Task: estimate the PET-OMAD-S (machine-learned potential) result for ordered Ga0.75Al0.125In0.125P (No. 6).
Answer: Ga3AlP4–Ga3InP4 mixing energy (R3m endmembers as reference) -1.055 meV/atom